Co(0001) with 10.7 F/nm² on the terrace, etch step *CoF + *F → CoF2(g) (the Co is an adatom, and takes F from the terrace), 0.84 nm² surface cell / r²SCAN+rVV10 (remark: not checked against measurements; no saddle was found) / activation barrier (from the start of the path) 0.00 eV
fluorinated (-111) surface of monoclinic ZrO₂ with 18.0 F atoms per nm², ligand transfer F* + SiBr4 → Br* + SiFBr3, which hands Br to a top Zr atom (originally bonded to 5 F and 3 O), 1.33 nm² surface cell / RPBE//r²SCAN+rVV10 (remark: r2SCAN+rVV10 missed its lab check on barriers; no saddle was found; the product has a lower form; the starting site has a lower form; the surface is metastable, as it has a lower form) / activation barrier (from the adsorbed state) 0.71 eV / overall barrier (largest rise from any state to a later one, desorption included) 1.44 eV